Computed values

Within DFT-HSE06, an interfacial N dangling bond backed by three Ga, with F added, in SiO<sub>2</sub> on the polar faces of GaN (1.0 Å deep in GaN, interface 2, N-face (000-1) GaN/SiO<sub>2</sub>) (remark: one site in one model; shallow levels aren't counted; a lower structure may be missing; the passivant doesn't stay bonded at the defect; the defect moves or rebonds away from this site) is found to have a stable charge state q at E<sub>F</sub> = E<sub>V</sub> (GaN) of 0.00 e and a favored charge state under n-type-limit conditions, E<sub>F</sub> = E<sub>C</sub> of GaN of -2 e. an N vacancy with added 2 F near the interface of Si3N4 on the polar faces of GaN (1.4 Å into the GaN from interface 1, the Ga face, (0001), of GaN against Si3N4) was studied in DFT-HSE06 (remark: one site in one model; shallow levels aren't counted; the defect moves or rebonds away from this site; a charge that is stable in HSE06 wasn't tried in r2SCAN), where its stable charge state q at E<sub>F</sub> = E<sub>V</sub> (GaN) equals 1 e and its favored charge state under n-type-limit conditions, E<sub>F</sub> = E<sub>C</sub> of GaN equals -1 e.